[r²SCAN ΔSCF] InGaZnO4 (indium gallium zinc oxide) (space group P2/m, #10), Al dopant on a Ga site complexed with a missing Zn atom, Ga and Zn ordered in rows, charge -2, atom: Ga with 5 O at 1.87 to 2.02 Å, 3.1 Å from the defect (remark: such values missed their lab check, which had only other elements): EB(Ga 2p) − EB(Ga 2p, perfect crystal) = -0.91 eV, initial-state term of ΔEB(Ga 2p) (defective minus perfect crystal) = -0.92 eV, final-state term of the Ga 2p CLS (referenced to the defect-free bulk) = 0.01 eV